DFT results

At the r2SCAN+rVV10 level, the reaction Si-N + H2O → Si-OH + H-N of one molecule with one Si-N bond in Si2N2O in the amorphous state (at one 1.75 Å bond picked as typical, with the attacked Si bonded to 4 N, and the leaving N to 3 Si at angles of 109° and 121° to the bond) (remark: a learned potential made the glass; the attacked bond doesn't fully break) shows a ZPE correction to the barrier measured from the separated reactants (free gas and empty glass) of 0.00 eV and a reaction-energy zero-point correction ΔZPE (free gas and pristine glass as reference) of 0.15 eV.
According to r2SCAN+rVV10, the reaction O-Sn(NMe2)3* + OH → O-Sn(NMe2)2(NMeCH2)* + H2O (hydrogen abstraction by a radical; following O-H* + Sn(NMe2)4 → O-Sn(NMe2)3* + HNMe2; the grafted Sn is bonded to one O of the surface) on hydroxylated α-cristobalite SiO2(101) with 4.9 single silanols per nm² (1.63 nm² cell) has a zero-point energy correction to the transition-state energy relative to the separated reactants of -0.01 eV and a zero-point energy correction to the reaction energy from the separated reactants to the separated products of -0.04 eV.
According to r2SCAN+rVV10, the etch step (*N)2SiF2 + HF(g) + NH3(g) → (*N)SiF3 + *NH + NH3(g) (HF breaking the Si-N back bond, with NH3 as the proton's relay; once the site has reacted with 1 HF; the site also has a dative bond to *NH2) on β-Si3N4(0001) surface with 6.0 OH groups and 6.0 NH groups per nm² (1.50 nm² cell) (remark: the saddle covers only a later part of the step; the surface is metastable, as it has a lower form) has a ZPE correction to the transition-state energy relative to the separated reactants of 0.19 eV.
At the r2SCAN+rVV10 level, the reaction Si-CH3 + HCl → Si-Cl + CH4 of one molecule with one Si-CH3 bond in hydrogenated amorphous silicon carbide (SiC:H) with 42% H (modelled as Si40C44H60) (at one 1.88 Å bond picked for a low transition state and as typical, with the attacked Si bonded to 4 C, and the leaving C to 3 H and 1 Si at angles of 106°, 108° and 120° to the bond) (remark: the glass is a bond-switching model; a higher saddle may lie on the way) shows a ZPE correction to the barrier measured from the separated reactants (free gas and empty glass) of 0.03 eV.
At the r2SCAN+rVV10 level, the reaction Si-O + H2O → Si-OH + H-O of one molecule with one Si-O bond in MgSiO3 in the amorphous state (at one 1.62 Å bond picked as typical, with the attacked Si bonded to 4 O, and the leaving O to 2 Si at an angle of 122° to the bond) (remark: a learned potential made the glass; other bonds change too; the highest of 2 saddles; rough, as the saddle's unstable mode wasn't resolved; the attacked bond doesn't fully break) shows a ZPE correction to the barrier measured from the separated reactants (free gas and empty glass) of 0.08 eV.
At the r2SCAN+rVV10 level, the reaction Hf-O + H2O → Hf-OH + H-O of one molecule with one Hf-O bond in HfAl2O5 in the amorphous state (at one 2 Å bond picked as typical, with the attacked Hf bonded to 7 O, and the leaving O to 1 Al and 2 Hf at angles of 103° and 121° to the bond) (remark: a learned potential made the glass; other bonds change too; the attacked bond doesn't fully break) shows a ZPE correction to the barrier measured from the separated reactants (free gas and empty glass) of 0.11 eV and a reaction-energy zero-point correction ΔZPE (free gas and pristine glass as reference) of 0.14 eV.
According to r2SCAN+rVV10, the reaction Si-CH3 + HBr → Si-Br + CH4 of one molecule with one Si-CH3 bond in hydrogenated amorphous silicon carbonitride (SiCN:H) with 39% H (modelled as Si36N22C28H54) (at one 1.86 Å bond picked as typical, with the attacked Si bonded to 2 N and 2 C, and the leaving C to 3 H and 1 Si at angles of 110°, 110° and 113° to the bond) (remark: the glass is a bond-switching model; the highest of 2 saddles) has a ZPE correction to the barrier measured from the separated reactants (free gas and empty glass) of 0.02 eV.
At the r2SCAN+rVV10 level, the reaction B-N + NH3 → B-NH2 + H-N of one molecule with one B-N bond in amorphous SiBCN with 8% H (modelled as Si28B24N54C8H10) (at one 1.51 Å bond picked for a low product, with the attacked B bonded to 3 N, and the leaving N to 1 B and 2 Si at angles of 96° and 105° to the bond) (remark: the glass is a bond-switching model; other bonds change too; this glass's gap and easiest reactions may be those of defects; the search may have missed a lower form) shows a ZPE correction to the barrier measured from the separated reactants (free gas and empty glass) of 0.05 eV.